DFT results

Task: estimate the r²SCAN result for InBPSb (R3m).
Answer: average volume per atom 21.9 Å^3/atom

Q: What does r2SCAN+D3(BJ) give for CGa4Cl6O (R3m)?
A: The conduction-band effective mass is 1.24 m_e.